Calculations on NTc (Pm3̄m, No. 221) with AM05 yield a density of states N(E) averaged over approximately EF ± 0.2 eV of 0.656 states/eV per atom.